DFT-r2SCAN predicts that LaCN₂F (Cmcm) has a m*_DOS (electrons) of 0.96 m0, a conduction-band effective DOS at room temperature of 2.4e+19 cm^-3, an energy of the next conduction band above the lowest one of 0.72 eV, a mh* of 0.89 m0, a mdh* of 1.0 m0 and a NV (300 K) of 2.6e+19 cm^-3.
DFT-r2SCAN predicts that Y₂BaO₄ (Cmcm) has a m*_DOS (electrons) of 0.67 m0, a conduction-band effective DOS at room temperature of 1.4e+19 cm^-3, an energy of the next conduction band above the lowest one of 0.35 eV, a mh* of 3.5 m0, a mdh* of 7.9 m0 and a NV (300 K) of 5.6e+20 cm^-3.
DFT-r2SCAN predicts that RhBiLa₂O₆ (P2₁/c) has a m*_DOS (electrons) of 2.9 m0, a conduction-band effective DOS at room temperature of 1.2e+20 cm^-3, an energy of the next conduction band above the lowest one of 0.00 eV, a mh* of 3.0 m0, a mdh* of 4.7 m0 and a NV (300 K) of 2.5e+20 cm^-3.
r2SCAN+rVV10 gives PaPr₂Cs₂Se₆ (C2/m) a m*_DOS (electrons) of 0.99 m0, a conduction-band effective DOS at room temperature of 2.5e+19 cm^-3, an energy separation to the next conduction band of the same spin of 0.03 eV, a ΔE from CBM to opposite-spin CBM of 0.07 eV, a mdh* of 11 m0 and a NV (300 K) of 9.4e+20 cm^-3.
r2SCAN+U gives WBaF₆ (C2/m) a m*_DOS (electrons) of 18 m0, a conduction-band effective DOS at room temperature of 1.9e+21 cm^-3, an energy separation to the next conduction band of the same spin of 2.36 eV, a ΔE from CBM to opposite-spin CBM of 0.99 eV, a mh* of 31 m0 and a mdh* of 20 m0.
DFT-r2SCAN gives C-type Ho₂O₃ a m*_DOS (electrons) of 0.49 m0, a conduction-band effective DOS at room temperature of 8.5e+18 cm^-3, an energy of the next conduction band above the lowest one of 0.69 eV, a mh* of 4.3 m0, a mdh* of 13 m0 and a NV (300 K) of 1.1e+21 cm^-3.
DFT-r2SCAN predicts that BaZn2(AsO4)2 (P21/c) has a m*_DOS (electrons) of 0.45 m0, a conduction-band effective DOS at room temperature of 7.5e+18 cm^-3, an energy of the next conduction band above the lowest one of 1.44 eV, a mh* of 31 m0, a mdh* of 13 m0 and a NV (300 K) of 1.2e+21 cm^-3.
DFT-r2SCAN predicts that NbTi₂K₃O₈ (P3̄m1) has a m*_DOS (electrons) of 2.4 m0, a conduction-band effective DOS at room temperature of 9.6e+19 cm^-3, an energy of the next conduction band above the lowest one of 0.00 eV, a mh* of 2.4 m0, a mdh* of 6.5 m0 and a NV (300 K) of 4.2e+20 cm^-3.
DFT-r2SCAN gives ThCr2Si2-type RbCo2Se2 (I4/mmm) a m*_DOS (electrons) of 8.2 m0, a conduction-band effective DOS at room temperature of 5.9e+20 cm^-3, an energy separation to the next conduction band of the same spin of 0.00 eV, a mh* of 0.90 m0, a mdh* of 1.3 m0 and a NV (300 K) of 3.7e+19 cm^-3.
DFT-r2SCAN predicts that RuSc₂BiO₈ (Cmmm) has a m*_DOS (electrons) of 8.8 m0, a conduction-band effective DOS at room temperature of 6.6e+20 cm^-3, an energy separation to the next conduction band of the same spin of 0.38 eV, a mh* of 14 m0, a mdh* of 14 m0 and a NV (300 K) of 1.4e+21 cm^-3.
r2SCAN+rVV10 predicts that C13H8ClNO4 (Cc) has a m*_DOS (electrons) of 9.1 m0, a conduction-band effective DOS at room temperature of 6.9e+20 cm^-3, an energy of the next conduction band above the lowest one of 0.01 eV, a mh* of 8.1 m0, a mdh* of 8.5 m0 and a NV (300 K) of 6.2e+20 cm^-3.
r2SCAN+rVV10 gives ThNaCsBr₆ (P3̄1c) a m*_DOS (electrons) of 33 m0, a conduction-band effective DOS at room temperature of 4.8e+21 cm^-3, an energy of the next conduction band above the lowest one of 0.00 eV, a mh* of 13 m0, a mdh* of 16 m0 and a NV (300 K) of 1.6e+21 cm^-3.